Simulation summary

a-InGaO (In:Ga = 1:2), O atom (bonded to 1 In and 2 Ga; 3.52 Å from the defect) at an O vacancy with one H 2.3 Å away (charge -1; as H on metal; the missing O was bonded to 1 In and 3 Ga; the metals nearest to the vacant site are Ga at 1.6 Å, Ga at 1.7 Å, Ga at 2.3 Å, In at 2.7 Å and Ga at 3.3 Å) by r²SCAN (remark: such values missed their lab check; a learned potential made the glass; metals trap two of the electrons, and in HSE06 such forms are almost never as stable as charge +1) → C_Q(¹⁷O) -4.52 MHz, asymmetry parameter η of the electric field gradient tensor 0.71
clean (-111) face of HfO2 in the monoclinic phase, Br atom (bonded to 2 Hf of the surface) of reacted SiBr4 (split into Br3Si (on Hf and O) and Br (on Hf)), 0.76 nm⁻² coverage by r²SCAN ΔSCF on r²SCAN+rVV10 geometries (remark: its lab check passed, but had no case like this; other products may be lower) → Br 3d5/2 BE (vs. E_vac of the adsorbate-free surface, one-point calibration to experiment) 73.55 eV
4H-carborundum (P6_3mc), F(i)-As(Si) associate, 4H polytype, charge 0, on the Si site with 4 C at 1.88 to 1.89 Å, atom: C with 3 Si at 1.85 to 1.96 Å, 1 As at 1.95 Å and 1 F at 2.26 Å, 2.0 Å from the defect by HSE06 ΔSCF on r²SCAN geometries (remark: such values missed their lab check) → C 1s core-level shift relative to the same site in the perfect crystal 0.54 eV, C 1s binding energy minus its site-averaged value in the defect-free lattice 0.52 eV
a-InGaO (In:Ga = 2:1), mean spectrum of 8 random O atoms, quenched, defect-free, sample ID 4, 1 eV broadening applied, energy calibrant: measured ZnO peak by r²SCAN with a full core hole (remark: not checked against measurements; a learned potential made the glass) → O K-edge absorption cross section at the 1st of 2 peaks 0.99 Mb, O K-edge absorption cross section at the 2nd of 2 peaks 0.86 Mb
non-crystalline GeS2, one HF molecule by transition-state theory on r²SCAN on r²SCAN+rVV10 geometries (remark: not checked against measurements; a learned potential made the glass; uncertain by an order of magnitude or more; a real film may be far more permeable) → log₁₀[P/(mol m⁻¹ s⁻¹ Pa⁻¹)] for the dilute gas at 200 °C, 5-cell median -15.5, log₁₀[P/(mol m⁻¹ s⁻¹ Pa⁻¹)] for the dilute gas at 400 °C, 5-cell median -15.2
aqueous oxidation of the Si-H bond of Si(OH)-H on an edge of a ten-atom cage cut from silicon and capped with H, as on a (100) face (a cluster model of silicon) by peracetic acid with HF, stepwise oxidation mechanism, with 3 additional explicit waters, etchant as a preformed complex at 1 M by ωB97M-V/SMD//B3LYP-D4 (remark: this method missed its lab check) → ΔGRC relative to isolated reactants (T = 25 °C) 22.8 kJ mol⁻¹, Gibbs free energy of the first transition state (Si-O bond formation and 2 H transfers) relative to the separated reactants at 25 °C 49.0 kJ mol⁻¹, ΔG(INT) vs. separated reactants (adduct, 25 °C) 30.7 kJ mol⁻¹, Gibbs energy of TS II relative to the separated reactants, H–O bond formation, Si–H bond cleavage, O–O bond cleavage and 4 H transfers, 25 °C 100.2 kJ mol⁻¹, G(product complex) − G(separated reactants) at 25 °C -436.5 kJ mol⁻¹
third intermediate in the aqueous cleavage of the Hf-O bond of HfF3-OHf(OH)3 (a cluster model of HfO2) by H2O2 (keeping its O-O bond), 3 further explicit waters, etchant at 1 mol/L, a path on which the metal first binds the new group; at this point: with the bond whole and a new group other than water on the metal by B3LYP-D4/C-PCM → Hf–O(leaving group) distance 2.215 Å
Pca2_1 Hf0.5Zr0.5O2:(Al,Gd) with 3.12% Al and 3.12% Gd on the cation sublattice and 1.56% charge-compensating V_O on the O sublattice, zero pressure, single Hf15Zr15AlGdO63 SQS realization, uniform (no nucleation or domain walls) switching via Pbcm with through-plane O displacement past the cations by r²SCAN+rVV10 (remark: 4f levels left out) → volume per cation at the transition state 32.91 Å^3, calculated electronic band gap (at the transition state) 4.05 eV
(2×1) Si(100) with one hydrogen atom chemisorbed on each atom of the surface dimers, etch step (*Si)2(*SiH)SiBr + Br2(g) → (*Si)2SiBr2 + *SiHBr (Br2 breaking the Si-Si dimer bond), supercell cross-section 1.18 nm² by r²SCAN+rVV10 (remark: this method missed its lab check on barriers; a lower path may exist; for an etchant aimed at that atom, though a free one may go elsewhere; the molecule's second half may instead land elsewhere or escape) → reverse barrier height 2.48 eV
a-InGaZnO (In:Ga:Zn = 4:1:1), O atom (bonded to 2 In and 1 Zn; 3.93 Å from the defect) at an O vacancy with one H 4.2 Å away (charge -1; as H on metal; the missing O was bonded to 1 In and 2 Ga; the metals nearest to the vacant site are Zn at 1.7 Å, In at 1.8 Å, In at 2.3 Å, In at 2.4 Å and Ga at 3.5 Å) by HSE06 on r²SCAN geometries (remark: such values missed their lab check; a learned potential made the glass; metals trap two of the electrons, and in HSE06 such forms are almost never as stable as charge +1) → C_Q(¹⁷O) 5.30 MHz
α-aluminum(III) oxide (R-3c), V(O)-Zn(Al) associate, charge +2, spin 1/2, about C1 symmetry, nucleus: Al with 6 O at 1.84 to 2.00 Å, 1.87 Å from the atom with the most spin by HSE06 → aluminum-27 nuclear quadrupole coupling eQV_zz/h 2.33 MHz, ηQ 0.59, net unpaired spin inside the atomic Voronoi polyhedron -0.003 electrons, PAW-sphere s spin population of the atom -0.001 electrons, site-projected net spin of p character (PAW sphere) -0.001 electrons
bare Mo(110), Si atom (bonded to O and 3 C) of intact adsorbed SiMe3(OH), coverage 0.89 per nm² by PBEsol ΔSCF on r²SCAN+rVV10 geometries (remark: not checked against measurements; the hole is probably overscreened in this small cell) → core-level Si 2p3/2 binding-energy shift (relative to Si bonded to O and 3 C in gaseous SiMe3(OH), after adding the adsorbate-free surface's work function) -0.23 eV